Relaxed structures from a DFT study of F on O's site next to a vacancy of O in HfO2 (Pca21); on the O site with 3 Hf at a mean 2.10 Å and the O site with 4 Hf at a mean 2.18 Å

They can include metastable forms, forms that only their symmetry keeps from distorting, and reference structures, such as a clean host or a free molecule. Many lattices were held, and may come from another functional. Learned potentials proposed many of the starting structures, and made any amorphous part.

A supercell with the defect (1 F, 48 Hf and 94 O atoms, net moment 1 μB), relaxed in HSE06:
143
Lattice="-5.2461 -10.0602 5.0588 -5.2461 5.0301 -10.1176 5.2461 -5.0301 -10.1176" pbc="T T T"
Hf -0.192 -1.092 -17.577
O -1.418 -4.85 -16.427
O -0.713 -2.148 -15.879
Hf 0.167 -3.855 -15.166
Hf -2.459 -1.147 -15.249
Hf -2.444 -6.223 -15.148
O -1.235 0.197 -13.991
O -3.832 -5.21 -13.917
O -1.208 -4.847 -13.909
O -3.859 -0.187 -13.914
O -4.518 -7.875 -13.371
O -1.901 -7.201 -13.364
O -4.545 -2.86 -13.362
O 0.707 -2.855 -13.367
O -1.905 -2.173 -13.36
Hf 2.439 -3.84 -12.664
Hf -0.193 -1.16 -12.671
Hf -2.809 1.169 -12.663
Hf -2.782 -8.884 -12.644
Hf -5.425 -6.209 -12.634
Hf -0.173 -6.201 -12.642
Hf -2.789 -3.839 -12.641
O -4.006 -10.236 -11.364
O -1.397 -9.865 -11.379
O -4.024 -5.213 -11.382
O 1.227 -5.21 -11.393
O -1.397 -4.834 -11.381
O 3.837 -4.816 -11.399
O -4.031 -0.179 -11.38
O -1.409 0.194 -11.418
O -3.307 -7.875 -10.839
O -5.931 -7.164 -10.804
O -0.695 -7.193 -10.833
O -3.328 -2.855 -10.831
O 1.921 -2.868 -10.838
O -5.95 -2.165 -10.825
O -0.7 -2.158 -10.828
O -3.337 2.173 -10.827
Hf 2.758 -6.141 -10.213
Hf -2.442 -11.224 -10.113
Hf -5.044 -8.858 -10.114
Hf 0.169 -8.884 -10.114
Hf -2.441 -6.188 -10.112
Hf -5.072 -3.861 -10.114
Hf 0.181 -3.826 -10.085
Hf -2.451 -1.16 -10.121
Hf -5.077 1.2 -10.099
O 1.428 -5.27 -8.855
O -3.834 -5.217 -8.851
O -3.854 -0.182 -8.853
O -1.223 0.189 -8.873
O -3.84 -10.247 -8.85
O -1.219 -9.871 -8.849
O 4.023 -4.899 -8.838
O -6.464 -4.836 -8.848
O -1.205 -4.846 -8.849
O -6.496 0.195 -8.844
F 3.315 -7.327 -8.423
O -1.923 -12.226 -8.311
O -4.544 -7.89 -8.257
O 0.739 -7.907 -8.303
O -7.17 -7.19 -8.283
O -1.903 -7.208 -8.305
O -4.543 -2.86 -8.299
O 0.719 -2.882 -8.289
O -7.173 -2.165 -8.299
O -1.917 -2.172 -8.312
O -4.598 2.185 -8.285
Hf -0.2 -11.263 -7.584
Hf -2.8 -8.893 -7.568
Hf -5.428 -6.202 -7.569
Hf -0.17 -6.212 -7.584
Hf -8.047 -3.862 -7.584
Hf -2.795 -3.857 -7.581
Hf -5.423 -1.178 -7.585
Hf -0.169 -1.185 -7.598
Hf -2.828 1.192 -7.584
Hf 2.374 -9.019 -7.545
Hf 2.522 -3.953 -7.528
O -4.035 -10.254 -6.324
O 1.212 -10.274 -6.328
O -1.406 -9.884 -6.313
O -9.285 -5.219 -6.32
O -4.03 -5.217 -6.319
O 1.199 -5.203 -6.312
O -6.66 -4.839 -6.316
O -1.409 -4.846 -6.325
O -4.042 -0.182 -6.323
O -1.415 0.194 -6.341
O -0.703 -12.241 -5.774
O -3.319 -7.897 -5.758
O 1.905 -7.909 -5.813
O -5.952 -7.193 -5.753
O -0.704 -7.202 -5.773
O -8.574 -2.865 -5.774
O -3.322 -2.859 -5.775
O -5.947 -2.172 -5.774
O -0.696 -2.16 -5.776
O -3.337 2.177 -5.769
O 1.969 -2.906 -5.728
Hf -5.073 -8.891 -5.061
Hf -5.069 -3.859 -5.051
Hf 0.171 -3.851 -5.051
Hf -2.448 -1.166 -5.064
Hf 0.186 -13.922 -5.033
Hf -2.445 -11.256 -5.03
Hf 0.168 -8.882 -5.037
Hf -7.704 -6.201 -5.043
Hf -2.449 -6.203 -5.05
O -3.84 -10.255 -3.794
O -1.218 -9.879 -3.785
O -9.064 -5.182 -3.793
O -3.836 -5.22 -3.79
O -6.448 -4.842 -3.787
O -1.222 -4.834 -3.794
O -3.841 -0.183 -3.802
O -1.22 0.192 -3.805
O -1.892 -12.264 -3.244
O -4.546 -7.897 -3.24
O -7.178 -7.188 -3.23
O -1.915 -7.198 -3.241
O -4.537 -2.856 -3.248
O 0.694 -2.854 -3.238
O -1.925 -2.155 -3.242
Hf -2.797 -8.891 -2.526
Hf -5.415 -6.208 -2.522
Hf -0.165 -6.191 -2.526
Hf -2.794 -3.854 -2.526
Hf -0.172 -1.168 -2.531
O -4.028 -10.263 -1.268
O -1.409 -9.863 -1.262
O -4.026 -5.21 -1.262
O -1.405 -4.836 -1.264
O -3.332 -7.895 -0.718
O -5.95 -7.197 -0.71
O -3.332 -2.846 -0.722
O -0.731 -2.153 -0.715
Hf -2.445 -11.241 0.011
Hf -5.073 -8.896 -0.006
Hf -2.441 -6.212 -0.007
O -3.843 -10.253 1.263
O -3.871 -5.265 1.263
O -4.551 -7.909 1.815
